We ran DFT-r2SCAN on ZrNi2Si (Cmcm, no. 63) and found that its mean atoms-in-molecules (AIM) basin volume for Ni is 14.0 Å^3, its mean atoms-in-molecules (AIM) basin volume for Zr is 13.2 Å^3 and its mean atoms-in-molecules (AIM) basin volume for Si is 13.4 Å^3. When NiFeNb (Imma, no. 74) is calculated with DFT-r2SCAN, the mean atoms-in-molecules (AIM) basin volume for Nb is 14.6 Å^3, the mean atoms-in-molecules (AIM) basin volume for Fe is 12.2 Å^3 and the mean atoms-in-molecules (AIM) basin volume for Ni is 12.7 Å^3. We ran r²SCAN+rVV10 on ordered Hg0.5Cd0.5At2 (P-4m2, no. 115) and found that its mean atoms-in-molecules (AIM) basin volume for Hg is 29.9 Å^3, its mean atoms-in-molecules (AIM) basin volume for Cd is 24.7 Å^3 and its mean atoms-in-molecules (AIM) basin volume for At is 51.3 Å^3. We ran r²SCAN+rVV10 on EuRbGeS4 (P2_1, no. 4) and found that its mean atoms-in-molecules (AIM) basin volume for Rb is 28.3 Å^3, its mean atoms-in-molecules (AIM) basin volume for Eu is 18.0 Å^3, its mean atoms-in-molecules (AIM) basin volume for Ge is 12.2 Å^3 and its mean atoms-in-molecules (AIM) basin volume for S is 32.0 Å^3. We ran DFT-r2SCAN on KNbWO6 (Ima2) and found that its mean atoms-in-molecules (AIM) basin volume for K is 21.9 Å^3, its mean atoms-in-molecules (AIM) basin volume for Nb is 9.0 Å^3, its mean atoms-in-molecules (AIM) basin volume for W is 9.0 Å^3 and its mean atoms-in-molecules (AIM) basin volume for O is 15.4 Å^3. We ran DFT-r2SCAN on IrRuTiHf (F-43m, no. 216) and found that its mean atoms-in-molecules (AIM) basin volume for Hf is 12.1 Å^3, its mean atoms-in-molecules (AIM) basin volume for Ti is 9.5 Å^3, its mean atoms-in-molecules (AIM) basin volume for Ru is 19.3 Å^3 and its mean atoms-in-molecules (AIM) basin volume for Ir is 22.8 Å^3. We ran r²SCAN+rVV10 on C17H12N2 (P-1, no. 2) and found that its mean atoms-in-molecules (AIM) basin volume for C is 9.7 Å^3, its mean atoms-in-molecules (AIM) basin volume for H is 6.8 Å^3 and its mean atoms-in-molecules (AIM) basin volume for N is 22.8 Å^3. When SrIr3Cu2 (P6/mmm) is calculated with DFT-r2SCAN, the mean atoms-in-molecules (AIM) basin volume for Sr is 16.3 Å^3, the mean atoms-in-molecules (AIM) basin volume for Ir is 20.1 Å^3 and the mean atoms-in-molecules (AIM) basin volume for Cu is 12.0 Å^3.